Simulation summary

## CdHgSSe (space group R3m), In substituting for Hg, under -1.5% of biaxial strain in the (0001) plane (on the ordered crystal's own axes), 1 in 7
SevenNet-0+D3(BJ) (machine-learned potential) results
ΔE_sub: -1.18 eV

## Li2TaNbO6 (space group R3), Pb substituting for Li (site 1 of 2), 1 in 8
PET-OMat-S (machine-learned potential) results
ΔE_sub: 2.88 eV

## t-Se, substitutional iodine dopant, 1/27 substitution
PBE+D3(BJ) results
ΔE_sub: 0.53 eV

## KMo3Se3 (space group P63/m), S substituting for Se, 1 in 12
optB88-vdW results
remark: doubtful: it includes the strain energy of another functional's geometry
ΔE_sub: -0.51 eV

## ordered Mg₀.₅Zn₀.₅O (space group P3m1, No. 156), silver substituting for zinc (site 1 of 2), 1/8 substitution
DFT (PBE) results
remark: doubtful: it includes the strain energy of another functional's geometry
ΔE_sub: 4.01 eV

## NNbTa (space group P31m, No. 157), carbon substituting for nitrogen (site 1 of 2), 1/9 substitution
DFT (r2SCAN) results
ΔE_sub: 1.00 eV

## Al₂Si (space group I4/mmm, No. 139), nickel substituting for aluminum, 1/18 substitution
DFT (PBEsol) results
remark: doubtful: it includes the strain energy of another functional's geometry
ΔE_sub: -0.95 eV

## ordered Ge₁.₅Si₁.₅N₄ (space group Cc, No. 9), antimony substituting for germanium (site 2 of 3), 1/6 substitution
SevenNet-0 (machine-learned potential) results
ΔE_sub: 2.47 eV